EAM (force field) gives Co4NiAl3 (space group P4mm) (remark: doubtful: it relaxed to a cell whose proportions differ from the given one's by over 8%) an isotropic shear modulus μ (Hill approximation) of 71.41 GPa, a Young's modulus E in the Hill approximation of 187.7 GPa, a C11 of 211.8 GPa, a C12 of 138.7 GPa, a C13 of 155.9 GPa and a C33 of 192.7 GPa.